Computed values

Calculations on orthorhombic GeN2Sn (space group #46) ((001)-plane biaxial strain: +1.5%, cell clamped out of plane) with PW91 yield a hole mass (harmonic mean over directions) of 0.655 m_e, an energy relative to the unstrained cell of 4.564 meV/atom and a mean in-plane stress, positive in tension of 3.118 GPa. With EAM (force field), we obtain for trigonal FeNi5 (space group #164) (remark: without LO-TO splitting) a highest zone-center phonon of 314 cm-1. With DFT-r2SCAN, we obtain for bcc Ti (remark: doubtful: it includes the strain energy of another functional's geometry) an energy relative to the hcp structure of 140.3 meV/atom. With DFT-PBEsol, we obtain for MnFe5Ni6 (space group P4/mmm) a magnetic moment of 1.42 μB/atom.